{"compound": "polar o-Hf0.5Zr0.5O2 co-doped on the cation sublattice with Ca (3.12%) and W (3.12%)", "system": "zero stress, single Hf15Zr15CaWO64 SQS, single domain, axis 1 ∥ long axis, axis 3 ∥ P (fluorite reference)", "method": "DFT (r2SCAN)", "remark": "not checked against measurements", "e33 piezoelectric coefficient [C/m²]": -1.54, "e31 piezoelectric coefficient [C/m²]": -2.48, "e32 piezoelectric coefficient [C/m²]": -1.79, "e15 piezoelectric coefficient [C/m²]": -0.38, "e24 piezoelectric coefficient [C/m²]": 0.66}
{"compound": "(001) SnF4 surface", "system": "reaction Sn* + 4 F* + 2 CH3CN(g) → Sn vacancy + SnF4(CH3CN)2(g) at a top Sn atom (originally bonded to 6 F), surface area of 1.65 nm² per cell", "method": "ωB97M-V//r2SCAN+rVV10", "remark": "not checked against measurements", "overall reaction energy per atom removed [eV]": 2.98}
{"compound": "reaction Mo(CH2CHCH2)Cp(CO)2* → Mo(CH2CHCH2)Cp(CO)* + CO* on Mo(321) precovered with 10.8 H per nm²", "system": "in-plane cell area 1.67 nm²", "method": "harmonic transition-state theory on RPBE//rev-vdW-DF2", "remark": "an adsorbate's ring lies on the surface, and has nearly left its metal; the saddle has no imaginary mode on a rigid slab; may be too fast, as any rise to the separated fragments isn't counted; the reactant is unbound in this method, so this means little", "log10(k_f/s⁻¹) at 200 °C": 13.0, "log10(k_f/s⁻¹) at 300 °C": 13.1, "log10(k_f/s⁻¹) at 400 °C": 13.1}
{"compound": "a-In–Ga–Zn–O with cation ratio In:Ga:Zn = 3:2:1", "system": "Zn atom (bonded to 6 O; 3.59 Å from the defect) at interstitial H (charge -1; as H on metal; nearest metals In at 1.8 Å, In at 2.2 Å, Zn at 2.8 Å, In at 3.2 Å and Ga at 3.4 Å)", "method": "HSE06 on r2SCAN geometries", "remark": "such values missed their lab check; a learned potential made the glass; usually not the lowest form at this charge", "C_Q(⁶⁷Zn) [MHz]": 20.5}
{"compound": "AlIn3As4", "space_group": "P-43m, No. 215", "system": "Er incorporated on the In sublattice, alloy with an ordered atomic arrangement", "method": "DD-RSH-CAM", "distance between Er and its nearest neighbor As in the 0 charge state [Å]": 2.75, "magnitude of the Er displacement from its lattice site for defect charge 0 [Å]": 0.02}
{"compound": "vitreous LaAlO3", "system": "one Ne atom, at one cell's bottleneck, in a ring of 1 Al, 3 La and 4 O atoms, centred 1.43 Å from the nearest atom of the undisturbed glass, closest contact Ne to O 2.36 Å, at the transition state", "method": "r2SCAN+rVV10", "remark": "a learned potential made the glass; bonds of the glass change; the top is approximate, as no saddle converged", "highest harmonic vibrational wavenumber of the guest in the rigid glass [cm-1]": 370, "2nd highest harmonic vibrational wavenumber of the guest in the rigid glass [cm-1]": 240}
{"compound": "fluorinated (010) surface of β-Ga2O3, with terminal and bridging F at 2.9 and 8.7 nm⁻² respectively", "system": "etch step *GaF3 + *O + HF(g) + H2O(g) → *GaF3-F + *O-H + H2O(g) (HF splitting its H-F bond over GaF3 and O, with H2O as the proton's relay), simulation cell of 1.37 nm²", "method": "r2SCAN+rVV10", "remark": "the surface is metastable, as it has a lower form", "length of the newly formed Ga–F bond in the product [Å]": 1.75, "length of the newly formed O–H bond in the product [Å]": 0.98}
{"compound": "zinc-blende gallium arsenide", "system": "antisite Ga on the As sublattice, M_tot = 0 μ_B at q = 0, M_tot = 1 μ_B at q = -1", "method": "HISS", "remark": "the spin is unsure", "ΔQ (0/-1) [amu^½ Å]": 4.02, "maximum atomic displacement between charge states 0 and -1 [Å]": 0.38}